First-principles data

Q: What does PBE+D3(BJ) give for neutral Al on the Ga site (AlGa) in AlGaNAs (P3m1) (36-atom cell) (remark: doubtful)?
A: The D(E) averaged from about 0.4 eV below to about 0.4 eV above E_F is 0.120 states/eV per atom.

Task: estimate the r2SCAN+rVV10 result for β1-ZnNi.
Answer: D(E) averaged from about 0.4 eV below to about 0.4 eV above E_F 0.340 states/eV per atom